Q: What does r2SCAN+rVV10 give for K2CaZr(C2O4)4·8H2O in I-4, #82?
A: The hole mass (in the ab plane) is 4.9 m_e and the hole mass (along c) is 30 m_e.

Q: What does r²SCAN give for Mg3NiRh2Sn3 in P-62m, #189?
A: The mean Bader charge (Mg) is 1.59 e, the mean Bader charge (Ni) is -0.87 e, the mean Bader charge (Rh) is -1.65 e and the mean Bader charge (Sn) is -0.20 e.

Q: What does r²SCAN give for Ag2Al in Pnma, #62?
A: The formation energy is 0.0 eV per atom.

Q: What does r2SCAN+U give for Li2Tl2NiF6 in R-3m?
A: The electron density of states mass is 1.6 m_e, the effective density of conduction states at 300 K is 4.9e+19 per cm³, the distance to the next conduction band of its spin is 0.59 eV, the hole mass is 5.2 m_e, the hole density of states mass is 13 m_e and the effective density of valence states at 300 K is 1.1e+21 per cm³.

Q: What does r²SCAN give for AgRh2S4 in Fd-3m?
A: The mean Bader charge (Ag) is 0.47 e, the mean Bader charge (Rh) is 0.63 e and the mean Bader charge (S) is -0.43 e.

Task: estimate the r2SCAN+rVV10 result for C4H14MgN2O10P2 in P2_1, #4.
Answer: elastic constant (C44) 23.6 GPa, elastic constant (C55) 14.3 GPa, elastic constant (C66) 17.6 GPa, elastic constant (C15) -0.1 GPa, elastic constant (C25) 1.8 GPa and elastic constant (C35) 0.8 GPa

Q: What does r²SCAN give for BaAgAu2Ga2 in P-3m1, #164?
A: The nearest neighbours (Au–Ga) is 2.60 Å, the nearest neighbours (Ag–Ga) is 2.94 Å and the nearest neighbours (Ba–Au) is 3.57 Å.

Task: estimate the r²SCAN result for TaAu in P4/nmm.
Answer: unscreened plasma energy of free electrons 6.49 eV, least unscreened plasma energy over polarisations 5.14 eV, lowest plasmon 13.79 eV, sunlight absorbed by an opaque piece 37 %, daylight through a 10 nm film 17 % and width of hyperbolic range 0.00 eV

Q: What does r2SCAN+U give for Rb3Ac3PuO8 in R-3m, #166?
A: The electrons per atom (filled shells, Pu 6d) is 1.4, the band centre from the valence band top (filled shells, Pu 6d) is -2.84 eV, the electrons per atom (filled shells, Pu 5f) is 4.8, the band centre from the valence band top (filled shells, Pu 5f) is -1.28 eV, the electrons per atom (filled shells, O 2p) is 4.8 and the band centre from the valence band top (filled shells, O 2p) is -2.14 eV.

Q: What does r²SCAN give for Sc3CuAl in Cmcm?
A: The electrons per atom (filled shells, Sc 3d) is 1.9, the band centre from the Fermi level (filled shells, Sc 3d) is -1.38 eV, the electrons per atom (filled shells, Cu 3d) is 9.7, the band centre from the Fermi level (filled shells, Cu 3d) is -3.04 eV, the electrons per atom (filled shells, Al 3p) is 2.8 and the band centre from the Fermi level (filled shells, Al 3p) is -2.06 eV.

Task: estimate the r²SCAN result for TiRhZn2 in Pmmn, #59.
Answer: interband ε2 (0.5 eV) 17, interband ε2 (0.75 eV) 18, interband ε2 (1 eV) 32, interband ε2 (1.25 eV) 37, interband ε2 (1.5 eV) 37 and interband ε2 (2 eV) 20

Task: estimate the r²SCAN result for TaNiPt4 in Cmmm, #65.
Answer: bulk modulus 257 GPa

Q: What does r2SCAN+U give for CoBO3 in P-1, #2?
A: The bulk modulus is 69 GPa.

Q: What does r²SCAN give for Nb6CoRu5 in C2/m, #12?
A: The formation energy is -0.2 eV per atom.

Q: What does r²SCAN give for Ni5Sb in Cmme, #67?
A: The states at Fermi level with spin-orbit coupling is 1.10 per eV per atom.

Q: What does r2SCAN + SOC give for Ag2Sn3Se4 in C2/m, #12?
A: The r2SCAN gap with the coupling is 0.35 eV.

Q: What does r2SCAN shifted to the HSE06 gap give for PbP2O6 in P21/c?
A: The onset of direct absorption at 1 per μm is 6.25 eV, the calculated onset above band gap is 0.35 eV, the onset of direct absorption at 10 per μm is 6.53 eV, the direct absorption at 589 nm is 0.00 per μm and the efficiency of an ideal solar cell 0.5 μm thick by direct absorption is 0.0 %.

Q: What does r²SCAN give for the 193Ir Mössbauer spectrum of Sc4IrAg in F-43m, #216?
A: The isomer shift against Ir metal (Ir) is 2.84 mm/s.

Q: What does r2SCAN+rVV10 shifted to the HSE06 gap give for Cu2TeBr6 in R-3, #148?
A: The refractive index at 589 nm (across c) is 3.32 and the refractive index at 589 nm (along c) is 2.73.

Task: estimate the r2SCAN+rVV10 result for C14H10Br3N5O4 in P-1, #2.
Answer: nearest neighbours (H–N) 1.01 Å, nearest neighbours (C–H) 1.08 Å, nearest neighbours (C–O) 1.25 Å, nearest neighbours (C–N) 1.34 Å, nearest neighbours (C–C) 1.37 Å and nearest neighbours (C–Br) 1.90 Å

Task: estimate the r²SCAN result for BaLaCuRuO6 in P1.
Answer: bulk modulus 146 GPa

Task: estimate the r2SCAN+U shifted to the HSE06 gap result for ZnVSi2O6 in C2/c, #15.
Answer: refractive index at 589 nm (at 3° from a) 1.73, refractive index at 589 nm (along b) 1.75 and refractive index at 589 nm (nearly perpendicular to the ab plane) 1.79

Task: estimate the r2SCAN shifted to the HSE06 gap result for Rb4MgCdSn2 in C2/m.
Answer: refractive index at 589 nm (at 16° from a) 3.70, refractive index at 589 nm (along b) 2.50 and refractive index at 589 nm (at 16° from c) 4.02

Task: estimate the r²SCAN result for PtSe in P4_2/mmc, #131.
Answer: elastic constant (C11) 172 GPa, elastic constant (C12) 48.2 GPa, elastic constant (C13) 106 GPa, elastic constant (C33) 271 GPa, elastic constant (C44) 18.6 GPa and elastic constant (C66) 7.5 GPa